Computed values

Q: What does r2SCAN+rVV10 give for antifluorite potassium hexachloropalladate?
A: The CBM effective mass is 0.64 m₀.

Q: What does r²SCAN give for SnGeI4 (P2/m)?
A: The CBM effective mass is 0.35 m₀.

Task: estimate the r²SCAN result for tetragonal Ca4GeS5 (I4/mmm).
Answer: CBM effective mass 0.24 m₀

Task: estimate the r²SCAN result for rhombohedral GaBN2 (R-3m).
Answer: CBM effective mass 0.51 m₀